Computed values

r2SCAN with HSE06 band edges run on zinc rhodium oxide spinel, H in an interstitial position finished: unpaired electron count at charge +1 = 0.00, unpaired electron count at charge 0 = 1, unpaired electron count at charge -1 = 0.00
r2SCAN+rVV10 with HSE06 band edges run on monoclinic C4H4CaO6 (calcium tartrate) (C2/c, monoclinic), Cl-for-O substitution, at (0.1, 0.46, 0.8), Wyckoff 8f finished: ε(+/0) − Ev = 3.65 eV, Ec − ε(+/0) = 2.66 eV
r2SCAN with HSE06 band edges run on tetragonal scandium tungsten oxide Sc2WO6 (P42/mnm, tetragonal), Zr-for-Sc substitution, in the growth regime where the defect forms most readily (remark: further charges may be stable) finished: defect formation energy at mid-gap = -0.72 eV
DFT-r2SCAN run on beta-molybdenum disilicide(10-10) slab, outermost layer half a layer of Si, subsurface Si, from the bulk band edges finished: electron affinity χ = 4.18 eV
r2SCAN+rVV10 run on Ag2Te2S (C2/m), (100) surface, ending in Te over Ag finished: vacuum work function = 4.30 eV
DFT-r2SCAN run on orthorhombic rubidium cobalt sulfide Rb2Co3S4(112) slab (Ibam, orthorhombic), outermost layer half a layer of Co, subsurface RbS finished: vertical relaxation of surface cobalt (negative towards the centre of the slab) = -0.42 Å
r2SCAN with HSE06 band edges run on cubic ordered Mg0.25Zn0.75S (P-43m, cubic), Zn-on-S antisite finished: no-phonon line energy for hole trapping by the defect in charge state +1 = 1.88 eV, Franck-Condon shift dFC for capture of a hole by a center of charge +1 = 0.68 eV, average phonon energy ⟨ħω⟩ for hole trapping at a defect of charge +1 = 24 meV, lower-bound Huang-Rhys factor for capture of a hole by the defect with charge +1 = 28.3, classical barrier for nonradiative hole capture in charge state +1 = 0.53 eV, emission peak energy for radiative hole capture in charge state +1 = 1.20 eV
PBE0 run on bromellite (beryllium oxide), B-for-Be substitution next to an O monovacancy (remark: B_Be–v_O(-3) can rearrange into a lower defect; B_Be–v_O can rearrange into a lower defect) finished: ε(−/3−) − Ev = 8.35 eV